Calculated properties

When CdCuPd2 [No. 123] is calculated with the RPA on formation and cohesion (on PBEsol's orbitals), the cohesive energy E_coh from ACFDT-RPA is 3.14 eV per atom and the formation energy E_f at the RPA level is -0.33 eV per atom.

When TlPd [No. 194] is calculated with the RPA on formation and cohesion (on PBEsol's orbitals), the cohesive energy E_coh from ACFDT-RPA is 3.02 eV per atom and the formation energy E_f at the RPA level is -0.19 eV per atom.

When SnLi8Si [No. 166] is calculated with the RPA on formation and cohesion (on PBEsol's orbitals), the cohesive energy E_coh from ACFDT-RPA is 2.21 eV per atom.

We ran the RPA on formation and cohesion (on PBEsol's orbitals) on Au3Pd2Sr [No. 191] and found that its cohesive energy E_coh from ACFDT-RPA is 3.52 eV per atom and its formation energy E_f at the RPA level is -0.49 eV per atom.

When Sr2AuN [Cmcm] is calculated with the RPA on formation and cohesion (on PBEsol's orbitals), the cohesive energy E_coh from ACFDT-RPA is 3.42 eV per atom and the formation energy E_f at the RPA level is -0.66 eV per atom.

We ran the RPA on formation and cohesion (on PBEsol's orbitals) on Bi3Ba [No. 221] and found that its cohesive energy E_coh from ACFDT-RPA is 2.88 eV per atom and its formation energy E_f at the RPA level is -0.55 eV per atom.

When BeGeN2 [No. 26] is calculated with the RPA on formation and cohesion (on PBEsol's orbitals), the cohesive energy E_coh from ACFDT-RPA is 4.85 eV per atom and the formation energy E_f at the RPA level is -0.73 eV per atom.

We ran the RPA on formation and cohesion (on PBEsol's orbitals) on CoMgSi [No. 62] and found that its cohesive energy E_coh from ACFDT-RPA is 3.68 eV per atom.

When CuTiZr [No. 107] is calculated with the RPA on formation and cohesion (on PBEsol's orbitals), the cohesive energy E_coh from ACFDT-RPA is 4.65 eV per atom.

When TlZnAs [No. 194] is calculated with the RPA on formation and cohesion (on PBEsol's orbitals), the cohesive energy E_coh from ACFDT-RPA is 2.14 eV per atom and the formation energy E_f at the RPA level is -0.12 eV per atom.

When half-Heusler SnAuMg is calculated with the RPA on formation and cohesion (on PBEsol's orbitals), the cohesive energy E_coh from ACFDT-RPA is 3.01 eV per atom.

When MoV2 [No. 69] is calculated with the RPA on formation and cohesion (on PBE's orbitals), the cohesive energy E_coh from ACFDT-RPA is 5.58 eV per atom and the formation energy E_f at the RPA level is -0.04 eV per atom.